Calculations on Cd_Si in diamond cubic Si in Fd-3m, #227 (charge 0, spin 1, about C3v symmetry, nucleus: Si with 4 Si at 2.36 Å, 5.84 Å from the atom with the most spin, mean of 6 alike) with DFT-HSE06 (remark: the ground state is unsure; the isotropic part lacks core polarization) yield a ²⁹Si principal hyperfine coupling constant (smallest in magnitude) of -1.82 MHz, a ²⁹Si hyperfine parameter A_2 (principal values ordered by magnitude) of -1.97 MHz and a ²⁹Si principal hyperfine coupling constant of largest magnitude of -5.27 MHz.